Simulation summary

formula; symmetry; system; method; remark; mean distance to the nearest neighbour [Å]; distance between the film's outermost nuclei [Å]; shortest distance between two atoms [Å]
hexagonal ordered Ta0.5Nb0.5N; P-6m2; (11-20) slab, 7.3 Å thick film; PBEsol; -; 2.129; 5.692; 2.036
InGaN2; Pmc21; (010) surface, 11.7 Å film; PBEsol; -; 1.978; 9.585; 1.932
orthorhombic WMo2; Fmmm; (010) slab, 6.7 Å thick film; PBEsol; -; 2.656; 4.298; 2.654
alpha-Cr; -; (001) slab, 12.7 Å thick film; PBEsol; doubtful; 2.411; 11.16; 2.385